First-principles data

Calculations on BeCdGe<sub>2</sub>As<sub>4</sub> in I-4, no. 82 with WC (remark: doubtful: it includes the strain energy of another functional's geometry) yield an energy of mixing from CdGeAs2 and BeGeAs2 in the I-42d structure of 33.52 meV/atom.